{"compound": "(100) HfF4 with one additional HfF4 unit", "system": "reaction Hf* + 4 F* + 3 HCOOH(g) → HfF(HCOO)3(g) + 3 HF(g) at the added Hf atom (originally bonded to 6 F), 1.52 nm² supercell", "method": "RPBE//r2SCAN+rVV10", "remark": "r2SCAN+rVV10 missed its lab check on which materials etch", "overall reaction energy per atom removed [eV]": 1.06}